DFT results

orthorhombic Mo3PtB4 (Pmmm) by PBEsol+DMFT -> maximum long-time d-shell magnetic moment in the paramagnetic phase 0.096 μ_B, highest instantaneous on-site magnetic moment of the d electrons 1.739 μ_B, m*/m_band 1.088
monoclinic KCaSbBr2Cl4 (C2) by hybrid DFT (HSE06) -> theoretical lowest direct bandgap 4.179 eV
monoclinic Ba3Ag2P4 (C2/m) by PET-MAD-S 1.6 (machine-learned potential) -> Voigt–Reuss–Hill shear modulus 26.52 GPa, isotropic Young's modulus in the Voigt–Reuss–Hill (VRH) scheme 68.29 GPa, Voigt-Reuss-Hill Poisson ratio ν_VRH 0.287, vL (polycrystal) 4.047 km s⁻¹, shear sound speed (polycrystalline) 2.210 km s⁻¹, elastic Debye temperature θD 249.2 K
Ca3Cu2Cd2P4 (P-3m1) by DFT (PBEsol) -> calculated density 4.611 g/cm^3, mean nearest-neighbor separation 2.590 Å, lattice constant a 4.105 Å, lattice constant c 14.71 Å, mean distance between the cadmium site and the 4 closest atoms 2.608 Å
Lu3PdNi2 (P4/mmm), -1% biaxial strain in the (100) plane by DFT (r2SCAN) -> theoretical band gap 0.00 eV
triclinic C7H5NO5 (P-1), under biaxial strain of +1.5% in the (001) plane, other dimensions fixed by r2SCAN+D3(BJ) -> average electron effective mass 3.71 m_e
BiInSe2Te (R-3m) by PET-OMat-S+D3(BJ) (machine-learned potential) -> Voigt–Reuss–Hill shear modulus 10.88 GPa, isotropic Young's modulus in the Voigt–Reuss–Hill (VRH) scheme 29.65 GPa, elastic stiffness coefficient c11 69.01 GPa, elastic stiffness coefficient c12 39.58 GPa, elastic stiffness coefficient c13 24.98 GPa, elastic stiffness coefficient c33 36.03 GPa
SrO6Br2 (C2/c) by SevenNet-0 (machine-learned potential) -> volume per atom 17.4 Å³ per atom
RhFe3 (Pmmn) by PBEsol+SOC (remark: doubtful) -> theoretical band gap 0.00 eV
hexagonal Na3Ba3Sb2Bi (P-62m) by DFT (r2SCAN) -> theoretical band gap 1.13 eV
triclinic SnCdGe2As4 (P1) by DFT (LDA) (remark: doubtful: it includes the strain energy of another functional's geometry) -> formation energy per atom 0.06 eV per atom
triclinic KNbI5Cl (P1) by DFT (PBEsol) -> theoretical band gap 0.61 eV